First-principles data

With r2SCAN, we obtain for BaFe2GeN2 [P2_1/m, no. 11] a states at the Fermi level of 0.25 per eV per atom. Calculations on LiCuPu2O8 [Cmmm] with r²SCAN+U yield a states at the Fermi level of 0.033 per eV per atom. Calculations on Y6Pt2Te3S [C2/m, no. 12] with r²SCAN+rVV10 yield a states at the Fermi level of 0.49 per eV per atom. With r2SCAN, we obtain for V4Mo3Cr2 intermetallic [C2/m, no. 12] a states at the Fermi level of 0.67 per eV per atom. Calculations on Fe2Co intermetallic [Cmmm, no. 65] with r2SCAN yield a states at the Fermi level of 0.37 per eV per atom. With r2SCAN, we obtain for Pd12Pt5Au intermetallic [C2/m, no. 12] a states at the Fermi level of 1.32 per eV per atom. With r2SCAN, we obtain for Sr3ZnSn3 [C2/m] a states at the Fermi level of 0.17 per eV per atom. With r2SCAN, we obtain for La15Rh5Cd2 [R3m] a states at the Fermi level of 0.96 per eV per atom. Calculations on ScTaSn intermetallic [P4/nmm, no. 129] with r2SCAN yield a states at the Fermi level of 0.63 per eV per atom. Calculations on palladium titanium sulfide (PdTi6S12) [C2/m, no. 12] with r2SCAN yield a states at the Fermi level of 0.22 per eV per atom. With r2SCAN, we obtain for Fe2Ni3Rh intermetallic [Cmmm, no. 65] a states at the Fermi level of 0.62 per eV per atom. Calculations on Ba5In2Sn intermetallic [I4/mcm, no. 140] with r2SCAN yield a states at the Fermi level of 0.48 per eV per atom. With r2SCAN, we obtain for LaMnAl4 [Pmma] a states at the Fermi level of 0.28 per eV per atom. With r2SCAN, we obtain for La2GaSi [Amm2] a states at the Fermi level of 0.50 per eV per atom. With r2SCAN, we obtain for Pt2Sn intermetallic [I4/mmm, no. 139] a states at the Fermi level of 0.33 per eV per atom. With r2SCAN, we obtain for Sr3Pd4Al2 intermetallic [C2/m, no. 12] a states at the Fermi level of 0.45 per eV per atom. With r2SCAN, we obtain for Pd6Zn2Bi intermetallic [C2/m, no. 12] a states at the Fermi level of 0.54 per eV per atom. With r2SCAN, we obtain for Ta2NbRu intermetallic [P4/mmm, no. 123] a states at the Fermi level of 0.40 per eV per atom. With r2SCAN, we obtain for Ti3CuZn2 intermetallic [P4/mmm, no. 123] a states at the Fermi level of 0.56 per eV per atom. Calculations on ScMgIrPt intermetallic [P4mm, no. 99] with r2SCAN yield a states at the Fermi level of 0.20 per eV per atom. Calculations on NbW4Mo3 [Pmmm] with r2SCAN yield a states at the Fermi level of 0.42 per eV per atom. With r2SCAN, we obtain for NiPdAuIn intermetallic [Pmmm, no. 47] a states at the Fermi level of 0.21 per eV per atom. Calculations on YZn2In [Pmma] with r2SCAN yield a states at the Fermi level of 0.33 per eV per atom. Calculations on In5Ga6 intermetallic [C2/m, no. 12] with r2SCAN yield a states at the Fermi level of 0.40 per eV per atom.